BaZnOS (barium zinc oxysulfide) (space group Cmcm), (100) slab, t_film = 7.8 Å by PBEsol => electron affinity 2.57 eV
TaNbO₅ (space group Pmn2₁), (100) slab, t_film = 5.8 Å by PBE => electron affinity 3.88 eV
YSc2In2N5 (space group Immm), (010) surface, 4.7 Å film by PBEsol => electron affinity 2.38 eV
GeSb₂Te₄ (GST-124), neutral Te antisite on the Ge site (Te_Ge) in a sheet, supercell size: 28 atoms by BLYP (remark: doubtful) => electron affinity 3.70 eV
SrCdSnH2 (space group P3m1), (11-20) surface, 11.9 Å film by LDA => electron affinity 4.16 eV
Sn3Se5S (space group R3), sheet, 1 layer by r2SCAN+D3(BJ) (remark: doubtful) => electron affinity 5.26 eV
ScIn₃Te₄ (space group I-42m), (100) slab, t_film = 8.3 Å by PBE => electron affinity 4.40 eV
beta-tritin tetranitride, (0001) slab, t_film = 3.5 Å by PBE => electron affinity 4.91 eV